Crystal  Space group  System  Theory  Remark  Result
transition state for the abstraction channel leading to ReF5 + CH3F in the gas-phase reaction of ReF6 with CH3  -  via the spin-triplet route  ωB97X-D3(BJ)  -  imag. freq. (abs. value) 425 cm-1; Re–C distance for the extra bond between the two reactants 3.60 Å; order of the additional rhenium-carbon bond between the two reacting species from Mayer analysis 0.25; total Hirshfeld charge of the reactant 1 fragment -0.18 e; sum of atomic spin populations over the first reactant 1.30
Cd-doped 4H-SiC (P6₃mc, 3.0×10²¹ cm⁻³, 6.25% of C sites substituted)  -  periodic supercell, dopant charge state q = 0, h site next to 4 Si, undoped r2SCAN cell parameters, site point group 3m, SOC not included  DFT-r2SCAN  not checked against measurements  theoretical intrinsic band gap of the host material 2.605 eV
bare Al(111)  -  surface Al atom (bonded to 8 Al, and to O of the adsorbate; 0.1 Å above the adsorbate-free surface's top heavy atom; one of 2 alike) beside the adsorbed product of the step H2O → OH* + H* (H2O dissociates at a bond to H), coverage 0.91 per nm²  r2SCAN ΔSCF on r2SCAN+rVV10 geometries  its lab check passed, but had no case like this; the product may have lower forms  Al 2p3/2 binding energy (referenced to the Fermi level, calibrated to one measured line) 73.20 eV; Al 2p3/2 binding energy shift relative to the substrate peak 0.54 eV; Al 2p3/2 CLS in the initial-state approximation, relative to the substrate peak 0.47 eV; ΔBE_final(Al 2p3/2) vs. substrate peak 0.07 eV
gaseous GaCl2F  -  -  ωB97X-D3(BJ)  -  electric dipole moment 0.81 D
β-Si3N4(0001) slab terminated by 6.0 OH and 6.0 NH per square nanometer of surface  -  N atom (in C8H25N4Ti; bonded to 2 C and Ti; one of 3 alike) of reacted Ti(NMe2)4 (turned into C8H25N4Ti (with H from the slab, on O)), coverage = 0.67/nm2  r2SCAN on r2SCAN+rVV10 geometries  the surface is metastable, as it has a lower form; other products may be lower  Bader charge on N in the ground state -1.23 e; final-state Bader charge of N, including the core-hole charge -1.18 e; number of electrons gained by the adsorbate on core-hole formation from Bader analysis, which overestimates the charge transfer 0.09; range (max − min) of N 1s shifts over like atoms in the initial-state approximation 0.35 eV
β-Ga2O3  #12  Sr(Ga), Ga site with 6 O ligands, mean bond length 2.00 Å, net spin moment 1 μB when the charge is 0 and 0 μB when it is -1  DFT-HSE06  the same atoms are lower as another defect; the carrier changes its orbital on the way; the host also self-traps holes; from an extrapolated curve; such barriers missed their lab check, and real ones can be far lower  classical barrier to hole trapping by the defect in charge state -1, from configuration-coordinate curves 0.00 eV
(101)-oriented α-cristobalite SiO2 with a single-silanol surface concentration of 4.9 × 10¹⁴ cm⁻²  -  In atom (in CH2In; bonded to C, and to 2 O of the surface) of the adsorbed product of the step O-InMe2* → O-In(CH2)* + CH4 (earlier: InMe3 binds at O-H and loses Me as CH4), coverage = 0.61/nm2  r2SCAN ΔSCF on r2SCAN+rVV10 geometries  its lab check passed, but had no case like this; its calibration, in a metal, may not carry over; the product may have lower forms  EB(In 3d5/2) (adsorbate-free surface E_vac = 0, calibrated to one experimental line) 450.94 eV
transition state for B diffusion into Co/Si-terminated CoSi2(110)  -  1.2 B atoms per nm², between the lowest-energy site up to 2.15 Å below the surface and the lowest-energy site 2.15–4.3 Å below it  rev-vdW-DF2  the saddle leads to a state with a displaced host atom  B height above the topmost atoms of the clean surface -2.07 Å; nearest-neighbor B–Si distance 1.95 Å; nearest-neighbor B–Co distance 1.97 Å; QTAIM charge of B -0.69 e
a-In–Ga–Zn–O with cation ratio In:Ga:Zn = 2:3:1  -  O atom (bonded to 1 In and 2 Ga; 3.70 Å from the defect) at an O vacancy (charge 0; the missing O was bonded to 2 In and 1 Ga; nearest metals Ga at 1.5 Å, In at 2.4 Å, In at 2.5 Å, Zn at 2.9 Å and Ga at 2.9 Å)  DFT-r2SCAN  such values missed their lab check; a learned potential made the glass  nuclear quadrupole coupling constant C_Q of ¹⁷O 4.78 MHz; η (EFG) 0.31
an extra B atom in amorphous WSi2  -  in one cell, at the most stable site, with nearby atoms Si 1.97, Si 2.04, Si 2.10, W 2.24, W 2.25, W 2.32 Å away, without zero-point energy  RPBE on rescaled r2SCAN geometries  not checked against measurements; a site's energy may be too low, if the glass itself settled; a learned potential made the glass  per-atom solution energy at the ground-state site, relative to α-rhombohedral boron -0.17 eV
W2N (tungsten nitride)  #141  isolated [110] wire in vacuum, 0.48 nm in diameter,, W6N3 per period, 9 atoms in total  DFT-r2SCAN  -  bond deficit of the ideal cut normalised to the bulk bond count (r_cut = 2.53 Å) 39 %; fraction of undercoordinated atoms in the ideal bulk-cut structure 89 %
ordered Mg0.5Zn0.5Se  #115  Na(Mg), alloy with an ordered atomic arrangement  DD-RSH-CAM  a charge may not be stable; this method missed its lab check  q_max (stable charge states) 2 e
the reaction IrCl3* → IrCl2* + Cl* on Ir(111) precovered with 4.8 C2H5 per nm²  -  1.03 nm² cell  r2SCAN+rVV10//rev-vdW-DF2  the same calculation in rev-vdW-DF2 missed its lab check on clean surfaces' barriers; the layer rearranges into a higher form than its reference, and a lower one may exist  activation energy from the adsorbed reactant 0.42 eV; transition-state energy relative to the gas-phase reactant -3.65 eV; transition-state destabilisation relative to the clean surface, both energies referenced to the gas (positive = less stable) 1.01 eV
TaC  Fm-3m  -  RPBE on rescaled r2SCAN geometries  not checked against measurements  area-normalized bulk ballistic conductance G_bal/A along [1-10] at 300 K 1.06 ×10¹⁵ S/m²
Zr in place of one Ru atom 0.3 Å below the Ru(10-11) surface  -  -  BEEF-vdW on rescaled rev-vdW-DF2 geometries  the same calculation in rev-vdW-DF2 missed its lab check on pure metals  Zr-for-Ru substitution energy vs. solid zirconium and ruthenium -1.37 eV; segregation energy relative to the equivalent site 4.4 Å below the surface (negative if this site is favored) -0.87 eV
interstitial H near the interface of Al2O3 on Si(001)  -  0.0 Å into the amorphous Al2O3 from interface 2, the lower (001) face of Si against Al2O3, bonded to 1 Si at charge +1, bonded to 1 Si at charge -1  HISS  one site in one model; its rebonding leaves an atom further out short of a bond; the same calculation in HSE06 missed its lab check  defect effective U parameter centered on charge state 0 -1.50 eV